DFT results

compound & symmetry & system & theory & remark & substitution energy [eV] \\
\hline
MoW$_{3}$S$_{5}$Te$_{3}$ & P3m1 & substitutional selenium impurity at the tellurium site (site 1 of 3), 1 in 9 & optB88-vdW & doubtful: it includes the strain energy of another functional's geometry & -1.1 \\
BiYNa$_{2}$Te$_{4}$ & P2/m & substitutional lead impurity at the bismuth site, 1 in 4 & r2SCAN & - & 0.4 \\
Al$_{3}$Ga$_{5}$Sb$_{8}$ & Cm & substitutional tellurium impurity at the antimony site (site 2 of 8), 1 in 24 & PET-MAD-S 1.6+D3(BJ) (machine-learned potential) & - & 0.0 \\
Ni$_{12}$Pt$_{2}$Ge$_{7}$ & P$\bar{6}$ & substitutional gallium impurity at the germanium site (site 1 of 3), 1 in 14 & HSE06 & doubtful: it includes the strain energy of another functional's geometry & 0.2 \\
CoAuS$_{2}$ & P6$_{3}$/mmc & substitutional iridium impurity at the cobalt site, 1 in 8 & r²SCAN+rVV10 & - & 0.4 \\
4Hb-tantalum diselenide & - & substitutional ruthenium impurity at the tantalum site (site 2 of 2), 1 in 12 & vdW-DF3-opt1 & - & 0.8 \\
cubic Rh$_{2}$CuO$_{4}$ & - & substitutional fluorine impurity at the oxygen site, 1 in 16 & r2SCAN & doubtful: the cells may differ in a second way, such as a distortion that only some of them made, so their differences needn't come from the stated change & -0.8 \\
tetragonal perovskite strontium hafnate & - & substitutional magnesium impurity at the hafnium site, 1 in 8 & PET-OMat-S (machine-learned potential) & - & 7.4 \\
Pd$_{2}$SeS$_{3}$ & P2$_{1}$ & substitutional bismuth impurity at the selenium site, 1 in 4 & r2SCAN & doubtful: it includes the strain energy of another functional's geometry & 0.7 \\
Ge$_{2}$Si & C222$_{1}$ & substitutional aluminum impurity at the germanium site (site 2 of 3), 1 in 32 & HSE06 & doubtful: it includes the strain energy of another functional's geometry & 0.7 \\
MgVO3 & Cmcm & Ge substituting for Mg, 1 in 8 & LDA & doubtful: it includes the strain energy of another functional's geometry & 3.9 \\
ZnAgSc$_{4}$ & P4/mmm & substitutional aluminum impurity at the zinc site, 1 in 4 & MACE-MPA-0 (machine-learned potential) & - & -0.2 \\
Sc5Ga3 & C2/m & Y substituting for Sc (site 3 of 4), 1 in 20 & r2SCAN & - & 0.0 \\
Al$_{4}$GaAg$_{2}$ & R$\bar{3}$m & substitutional cadmium impurity at the silver site, 1 in 8 & PBEsol & - & 0.5 \\
LaAuS2 & Pbcm & Y substituting for La, 1 in 8 & SOGGA & - & 0.5 \\
NiInO$_{3}$ & R3c & substitutional tin impurity at the nickel site, 1 in 8 & PBEsol & doubtful & -2.2 \\